Simulation summary

Compound & Space group & Theory & Remark & Energy relative to the Cm phase [meV per atom] \\
\hline
3C-silicon carbide & F$\bar{4}$3m, cubic & r2SCAN meta-GGA & doubtful: it includes the strain energy of another functional's geometry & -888.7 \\